Q: What does RPBE//r²SCAN+rVV10 give for the etch step (*C)3SiH + HCl(g) → (*C)2SiHCl + *CH (HCl breaking the Si-C back bond) on H-terminated 4H-SiC(0001) (one H per surface Si atom) (0.98 nm² surface cell) (remark: not checked against measurements; on the hexagonally stacked one of this polytype's two terraces)?
A: The adsorption energy ΔE_ads of the unreacted species (more negative = more strongly bound) is 0.04 eV and the product energy relative to the separated reactants is 1.72 eV.

Task: estimate the r²SCAN-D4/SMD//B3LYP-D4 result for aqueous-phase In–P bond scission in the InP cluster model In(OH)2(H2O)-PH2 by CH3COOH (plus 3 explicit H2O, etchant conc. 1 M, route beginning with attachment of the incoming group to the metal) (remark: this method missed its lab check; in ωB97M-V/SMD it lies below a neighboring minimum, so is no barrier from that side; includes the metal's uptake of water; the metal may hold too few waters).
Answer: ΔG_TS4 relative to the sum of the isolated reactants (In-P scission, T = 25 °C) -7.1 kJ/mol

Task: estimate the r2SCAN result for Mo (molybdenum) [Im-3m, No. 229] (uniaxial tension along [100] superimposed on a constant hydrostatic pressure of 8 GPa, other stress components relaxed, stress and strain relative to the hydrostatic state).
Answer: volume strain εV in tension at ε = 15% 5.3 %

Task: estimate the r2SCAN result for Cl substituting for Co at the coincidence interface of Si-terminated CoSi2(111) with N-terminated wurtzite AlN(000-1) (on the highest-compression Co site, 1 solute per 1.10 nm², 9:13 surface-cell ratio, 13.9° in-plane rotation, AlN under 0.7% and 0.7% strain) (remark: not checked against measurements; an idealized interface, with no sites tried inside the AlN).
Answer: E_seg relative to a substitutional site in bulk CoSi2 (negative if bound) -0.46 eV